Calculated properties

formula, symmetry, method, result, measured
NaH3Se2O6, "P21/c, #14", r²SCAN, electronic band gap at the r2SCAN level without SOC 4.72 eV, "optical gap 4.9 eV (single crystal, 298 K, approximate value, optical absorption edge)"
ZrNi2P2 (zirconium nickel phosphide), "P-3m1, #164", r²SCAN, average interband ε₂ between 800 and 2500 nm 21, -
CrTiF6, C2/m, r2SCAN+U, Cr magnetic moment 2.44 Bohr magnetons; Ti magnetic moment 0.71 Bohr magnetons, -
Ca2LaAlN (calcium lanthanum aluminum nitride), "P4/mmm, #123", r²SCAN, net magnetic moment μ 0.1 μ_B/atom, -
Fr2KGa9, I-4m2, r²SCAN, m_n* parallel to the (001) plane 0.14 m0; electron mass parallel to the c-axis 0.56 m0, -
CaCeFeN3 (calcium cerium iron nitride), "P21/m, #11", r2SCAN shifted to the HSE06 gap, refractive index n (λ → ∞) 3.13; electronic contribution to the dielectric constant 9.80; index of refraction at 589 nm 2.97; double refraction at long wavelengths 0.983; birefringence (λ = 589 nm) 0.606; photon energy hν at the 1 per micron onset of direct absorption 1.11 eV, -
FeIr2Ge4 (iron iridium germanide), "C2/m, #12", r²SCAN, first-neighbor distance r(Ir–Ge) 2.40 Å; first-neighbor distance r(Fe–Ge) 2.45 Å, -
ScNb2Rh9 intermetallic, "P4/mmm, #123", r²SCAN, number of electrons in occupied 3d states per Sc atom 1.8; occupied Sc 3d band center relative to the Fermi level -2.37 eV; number of electrons in occupied 4d states per Nb atom 4.0; occupied Nb 4d band center relative to the Fermi level -3.15 eV; number of electrons in occupied 4d states per Rh atom 8.2; occupied Rh 4d band center relative to the Fermi level -2.80 eV, -